First-principles data

Si at the coincidence interface of Rh(111) with Si-terminated 3C-SiC(111), most stable site, one solute atom per 0.75 nm², matched at 4:3 surface cells, rotated by 30°, SiC strained by 0.7% and 0.7%; r²SCAN (remark: an idealized interface, with no sites tried inside the SiC); shortest Si-Rh distance from the solute: 2.47 Å; shortest Si-C distance from the solute: 3.14 Å; shortest Si-Si distance from the solute: 3.15 Å; Bader charge of the Si solute: 0.76 e; Hirshfeld magnetic moment of the Si solute: 0.00 μB; Voronoi volume of the Si solute: 13.7 Å³
Σ3 (111)[1-10] symmetric tilt CSL boundary in CsCl-type RhAl with Al substituted by Si, most stable site, one solute atom per 0.61 nm²; r²SCAN; shortest Si-Rh distance from the solute: 2.41 Å; shortest Si-Al distance from the solute: 2.42 Å; Voronoi volume of the Si solute: 12.9 Å³